DFT results

NbScN₂Br₂ in No. 187 by MACE-MPA-0 (machine-learned potential) -> min. optical phonon freq. at Γ (imag. as negative) 30.65 cm^-1
ordered Sc₀.₅Ga₀.₅N in No. 166 by GGA-PBEsol -> min. optical phonon freq. at Γ (imag. as negative) 136.6 cm^-1, one-third of the trace of the high-frequency dielectric tensor 8.978, orientationally averaged refractive index in the long-wavelength limit 2.996, linear birefringence (e-ray index minus o-ray index) -0.060
enargite-type Cu₃PS₄, strained +6.75% in shear between [100] and [001] by r²SCAN -> min. optical phonon freq. at Γ (imag. as negative) 67.20 cm^-1, one-third of the trace of the high-frequency dielectric tensor 8.727, orientationally averaged refractive index in the long-wavelength limit 2.954
MgZn4CdTe6 in C2 by MACE-MPA-0 (machine-learned potential) -> min. optical phonon freq. at Γ (imag. as negative) 43.00 cm^-1
BAlNSb in No. 25 by PET-MAD-S 1.6 (machine-learned potential) -> min. optical phonon freq. at Γ (imag. as negative) 120.7 cm^-1
AgRu in P-6m2 by MACE-MPA-0 (machine-learned potential) -> min. optical phonon freq. at Γ (imag. as negative) 86.19 cm^-1
zirconium chloride (ZrCl), 2D slab by r²SCAN -> min. optical phonon freq. at Γ (imag. as negative) 89.43 cm^-1
S in No. 152 by GGA-PBEsol (remark: doubtful) -> min. optical phonon freq. at Γ (imag. as negative) 109.4 cm^-1
fluorite MgF₂ by GGA-PBE -> min. optical phonon freq. at Γ (imag. as negative) 235.3 cm^-1
ErP2 in P6/mmm by MACE-MPA-0 (machine-learned potential) -> min. optical phonon freq. at Γ (imag. as negative) 112.0 cm^-1
ordered Sn₀.₅Si₀.₅O₂ in No. 65 by r2SCAN+D3(BJ) -> min. optical phonon freq. at Γ (imag. as negative) 146.1 cm^-1, one-third of the trace of the high-frequency dielectric tensor 3.723, orientationally averaged refractive index in the long-wavelength limit 1.930
RbLuSe2 in R-3m, -3% uniaxial strain along [0001] by GGA-PBE -> min. optical phonon freq. at Γ (imag. as negative) 69.19 cm^-1
WSiC₂ in No. 156 by MACE-MPA-0 (machine-learned potential) -> min. optical phonon freq. at Γ (imag. as negative) 12.11 cm^-1
Al₂NP in No. 164 by rVV10 -> min. optical phonon freq. at Γ (imag. as negative) -25.95 cm^-1
ordered ZnSe₀.₅Te₀.₅ in No. 156 by PET-MAD-S 1.6 (machine-learned potential) -> min. optical phonon freq. at Γ (imag. as negative) 50.45 cm^-1
LiC in Immm, +1% biaxial strain in the (001) plane by GGA-PBE -> min. optical phonon freq. at Γ (imag. as negative) 286.6 cm^-1